SbCl3 adsorbed on the hydroxylated (0001) surface of α-Al2O3, with 15.3 bridging OH groups per nm², non-dissociative adsorption, θ = 0.73 nm⁻² by r2SCAN+rVV10 (remark: not checked against measurements) => electronic adsorption energy ΔE_ads, exothermic negative -0.96 eV
H2O adsorbed on a bare GaAs(110) slab, non-dissociative adsorption, θ = 0.74 nm⁻² by RPA@PBEsol//r2SCAN+rVV10 (remark: this method missed its lab check) => electronic adsorption energy ΔE_ads, exothermic negative -0.77 eV
CoCp(CO)2 adsorbed on Si0.5Ge0.5(100)-(2×1), with one Cl on each dimer atom, non-dissociative adsorption, θ = 0.82 nm⁻² by HSE06-D3//r2SCAN+rVV10 (remark: not checked against measurements; one random arrangement of the alloy) => electronic adsorption energy ΔE_ads, exothermic negative -0.47 eV
CO on O/Rh(111) at an O precoverage of 6.0 atoms/nm², 1.01 nm² surface supercell by RPBE//rev-vdW-DF2 (remark: the same calculation in rev-vdW-DF2 missed its lab check on clean surfaces) => adsorbate binding energy (negative = attractive) -1.42 eV, coverage-induced change in adsorption energy from the clean surface (positive if weaker) 0.16 eV
Al(CH3CH(CH2)CH3)2F adsorbed on Al-terminated γ-TiAl(110) by RPBE//rev-vdW-DF2 (remark: the same calculation in rev-vdW-DF2 missed its lab check) => adsorbate binding energy (negative = attractive) -0.38 eV, formation energy w.r.t. Al(s) + CH4(g) + HF(g) + H2(g) 4.66 eV
Zn(Me-amd)(C2H5) adsorbed on Ni(111), Me-amd: N,N'-dimethylacetamidinate by optB88-vdW//rev-vdW-DF2 (remark: the same calculation in rev-vdW-DF2 missed its lab check; some starts fell apart, so it may be short-lived) => adsorbate binding energy (negative = attractive) -2.60 eV, formation energy w.r.t. Zn(s) + CH4(g) + NH3(g) + H2(g) 3.93 eV
Ru(C2H5)Cp(CO)2 adsorbed on Ru(0001) precovered with 10.1 O per nm², 1.59 nm² surface supercell by r2SCAN+rVV10//rev-vdW-DF2 (remark: the same calculation in rev-vdW-DF2 missed its lab check on clean surfaces) => adsorbate binding energy (negative = attractive) -1.66 eV, coverage-induced change in adsorption energy from the clean surface (positive if weaker) 1.66 eV
adsorption system of H2S on hydroxylated In2O3(111) (bixbyite), 3.4 bridging OH nm^-2, non-dissociative adsorption, θ = 0.56 nm⁻² by r2SCAN+rVV10 (remark: not checked against measurements; at best metastable, as a reacted form is lower in r2SCAN+rVV10) => electronic adsorption energy ΔE_ads, exothermic negative -0.62 eV
Sn(NMe2)4 adsorbed on α-quartz SiO2(0001) with 9.7 geminal silanols per nm², coverage 0.70 per nm², intact by ωB97M-V//r2SCAN+rVV10 (remark: the same calculation in r2SCAN+rVV10 missed its lab check; at best metastable, as a reacted form is lower in r2SCAN+rVV10) => electronic adsorption energy ΔE_ads, exothermic negative -0.93 eV
H2 on (CH3)3CN/Mo(110) at a precoverage of 2.9 (CH3)3CN/nm², 1.75 nm² surface supercell by RPBE//rev-vdW-DF2 (remark: the same calculation in rev-vdW-DF2 missed its lab check on clean surfaces; an adsorbed state may be short-lived; it may split as it lands) => adsorbate binding energy (negative = attractive) -0.07 eV
SiMe2(NMe2)2 adsorbed on a free monolayer of WSe2, non-dissociative adsorption, θ = 0.66 nm⁻² by HSE06-D3//r2SCAN+rVV10 (remark: not checked against measurements) => electronic adsorption energy ΔE_ads, exothermic negative -0.81 eV
AlBr3/W(110) by r2SCAN+rVV10//rev-vdW-DF2 (remark: the same calculation in rev-vdW-DF2 missed its lab check; a pose with a barely broken bond is lower; some starts fell apart, so it may be short-lived) => adsorbate binding energy (negative = attractive) -3.14 eV, formation energy (reference species: Al(s), HBr(g), H2(g)) -6.26 eV
HexSH adsorbed on TiN(111), with a full layer of O in the places of the next N, non-dissociative adsorption, θ = 0.68 nm⁻² by r2SCAN+rVV10 (remark: not checked against measurements; an idealized termination) => electronic adsorption energy ΔE_ads, exothermic negative -0.74 eV
SiMe3(NHSiMe3) adsorbed on bare β-Mo2N(001), non-dissociative adsorption, θ = 0.69 nm⁻² by rev-vdW-DF2 (remark: the same calculation in r2SCAN+rVV10 missed its lab check; the surface is metastable, as it has a lower form; at best metastable, as a reacted form is lower in r2SCAN+rVV10) => electronic adsorption energy ΔE_ads, exothermic negative -1.07 eV
Ta(NMe2)5 adsorbed on hydroxylated monoclinic ZrO2(-111), with 4.5 bridging OH per nm², non-dissociative adsorption, θ = 0.75 nm⁻² by HSE06-D3//r2SCAN+rVV10 (remark: not checked against measurements; at best metastable, as a reacted form is lower in r2SCAN+rVV10; a bond of the surface opens) => electronic adsorption energy ΔE_ads, exothermic negative -1.79 eV
AlCl3 on GaN(0001), top Ga atoms three-quarters OH-terminated and one-quarter H2O-terminated, non-dissociative adsorption, θ = 0.95 nm⁻² by rev-vdW-DF2//r2SCAN+rVV10 (remark: not checked against measurements; the slab has an unscreened polarization field; counts from the monomer, though the vapour can be largely dimers; the surface is metastable, as it has a lower form; a bond of the surface opens) => electronic adsorption energy ΔE_ads, exothermic negative -2.54 eV